Calculated properties

DFT (r2SCAN) run on VS (P2/m) finished: enthalpy of formation = -0.71 eV atom⁻¹ [measured: VS (phase not stated): formation enthalpy = -45 kcal/mol (298 K)]
r²SCAN+rVV10 run on CrGe3Te5 (P3m1) finished: enthalpy of formation = -0.18 eV atom⁻¹
DFT (r2SCAN) run on Lu5Si4 (P21/c) finished: enthalpy of formation = -0.79 eV atom⁻¹
DFT (r2SCAN) run on TaNiB2 (Cmcm) finished: enthalpy of formation = -0.64 eV atom⁻¹
hybrid DFT (HSE06) run on Mg3TeO6 (Ia-3) finished: enthalpy of formation = -2.15 eV atom⁻¹
r²SCAN+rVV10 run on K3NbTeS3 (Pnma) finished: enthalpy of formation = -1.34 eV atom⁻¹
DFT (r2SCAN) run on CuBe2GaSe4 (I-4) finished: enthalpy of formation = -0.74 eV atom⁻¹
r²SCAN+rVV10 run on Sc4N3Br (P63/mmc) finished: enthalpy of formation = -1.94 eV atom⁻¹
DFT (r2SCAN) run on CeNbO4 (I41/amd) finished: enthalpy of formation = -3.31 eV atom⁻¹
r²SCAN+rVV10 run on NiPSe (Pbcn) finished: enthalpy of formation = -0.35 eV atom⁻¹
DFT (r2SCAN) run on Fe4Pt5 (I4/mmm) finished: enthalpy of formation = -0.25 eV atom⁻¹
DFT (r2SCAN) run on ReAl2 (Immm), no spin finished: enthalpy of formation = -0.29 eV atom⁻¹
DFT (r2SCAN) run on RbAg2VSe3S (P1) finished: enthalpy of formation = -0.74 eV atom⁻¹
DFT (r2SCAN) run on La2TeO6 (P212121) finished: enthalpy of formation = -2.74 eV atom⁻¹
PBE0 run on Sr2Sc2O5 (Cmcm) finished: enthalpy of formation = -3.27 eV atom⁻¹
B3LYP run on Sn12Ge11TeO48 (P-1) finished: enthalpy of formation = -1.55 eV atom⁻¹
DFT (r2SCAN) run on NiIrAs2Se2 (Pc) finished: enthalpy of formation = -0.45 eV atom⁻¹
DFT-PBEsol run on BaBe13 (Fm-3c) finished: enthalpy of formation = 0.03 eV atom⁻¹
r²SCAN+rVV10 run on Sn3O2F2 (P21/c) finished: enthalpy of formation = -1.85 eV atom⁻¹
DFT (r2SCAN) run on HfAl2 (Cmmm) finished: enthalpy of formation = -0.47 eV atom⁻¹
DFT (r2SCAN) run on Al9Si8Te8 (R-3m) finished: enthalpy of formation = -0.20 eV atom⁻¹
r²SCAN+U run on WMoO6 (P3) finished: enthalpy of formation = -2.04 eV atom⁻¹
DFT (r2SCAN) run on TaIrSn (P42/mmc) finished: enthalpy of formation = -0.58 eV atom⁻¹
DFT (r2SCAN) run on fergusonite LuNbO4 (C2/c) finished: enthalpy of formation = -3.43 eV atom⁻¹
hybrid DFT (HSE06) run on Tl2TiO5 (Pnma) finished: enthalpy of formation = -1.57 eV atom⁻¹
DFT (r2SCAN) run on Ac2Si2S7 (Pc) finished: enthalpy of formation = -1.63 eV atom⁻¹
HSEsol run on MgHg2Cd8TcS12 (P1) finished: enthalpy of formation = -0.65 eV atom⁻¹
r²SCAN+rVV10 run on PtGaSe (P213) finished: enthalpy of formation = -0.46 eV atom⁻¹
DFT (r2SCAN) run on AgInGeS4 (Pna21) finished: enthalpy of formation = -0.49 eV atom⁻¹
DFT (r2SCAN) run on Nb (P42/mnm) finished: enthalpy of formation = 0.08 eV atom⁻¹
DFT (LDA) run on La2NiP (Cmcm) finished: enthalpy of formation = -0.88 eV atom⁻¹
HSEsol run on AgCdGaTe3 (Cm) finished: enthalpy of formation = -0.40 eV atom⁻¹